Simulation summary

Calculations on S on the P site (S_P) in C2 Cr4 Ge1 P1 (space group P-6m2) (1 in 4) with PBEsol (remark: doubtful) yield an energy of substitution of 0.3 eV.

Calculations on Bi on the Te site (Bi_Te) in Ge4 S2 Se1 Te1 (space group Cc) (1 in 4) with rVV10 yield an energy of substitution of 1.2 eV.

With r2SCAN, we obtain for Sn on the Zr site (Sn_Zr) (site 3 of 3) in Hf1 N5 Zr5 (space group P-1) (1 in 15) an energy of substitution of 5.5 eV.

With MACE-MPA-0 (machine-learned potential), we obtain for S on the Se site (S_Se) (site 2 of 3) in Ba2 Ge1 Se4 (space group P21/m) (1 in 16) an energy of substitution of -0.1 eV.

With HSE06, we obtain for Ni substituting for Nb in Sr2AlNbO6 (space group Fm-3m) (1 in 4) (remark: doubtful: it includes the strain energy of another functional's geometry) an energy of substitution of 10.9 eV.

Calculations on Re substituting for Sr in SrSnO3 (space group Imma) (1 in 8) with optB88-vdW (remark: doubtful: it includes the strain energy of another functional's geometry) yield an energy of substitution of 8.8 eV.

With OFR2, we obtain for In on the Sc site (In_Sc) (site 1 of 2) in S2 Sc3 Si1 (space group C2/m) (1 in 15) (remark: doubtful: it includes the strain energy of another functional's geometry) an energy of substitution of 3.3 eV.

Calculations on Nb on the Cr site (Nb_Cr) in Cr1 V7 (space group I4/mmm) (1 in 4) with HSE06 yield an energy of substitution of -0.6 eV.

With PBEsol, we obtain for Ti on the Zn site (Ti_Zn) in Te1 Zn1 (space group P6422) (1 in 12) an energy of substitution of 0.6 eV.

Calculations on As on the Ge site (As_Ge) in Ba1 Ge1 Ni2 (space group P63/mmc) (1 in 8) with r2SCAN yield an energy of substitution of -0.5 eV.

Calculations on Zn on the Al site (Zn_Al) in Al2 N1 Ti6 (space group P-3m1) (1 in 6) with optB88-vdW (remark: doubtful: it includes the strain energy of another functional's geometry) yield an energy of substitution of 0.6 eV.

Calculations on Ag substituting for Mn in SrCaMnSe3 (space group Cmcm) (1 in 6) with r2SCAN (remark: not the ground state) yield an energy of substitution of 1.8 eV.

Calculations on Bi on the Zr site (Bi_Zr) in Se4 Ti1 Zr1 (space group P2/m) (1 in 4) with LDA (remark: doubtful: it includes the strain energy of another functional's geometry) yield an energy of substitution of 4.0 eV.

Calculations on Se on the S site (Se_S) (site 1 of 3) in Mo1 S1 Te1 (space group P3m1) (1 in 12) with MS-B86bl (remark: doubtful: it includes the strain energy of another functional's geometry) yield an energy of substitution of 0.1 eV.

With PET-OMat-S (machine-learned potential), we obtain for Pb on the Zn site (Pb_Zn) in Sb2 Sn1 Zn1 (space group I-42d) (1 in 10) an energy of substitution of 0.8 eV.

With r2SCAN, we obtain for As on the P site (As_P) (site 2 of 2) in P1 Zr1 (space group R3m) (1 in 14) an energy of substitution of 0.7 eV.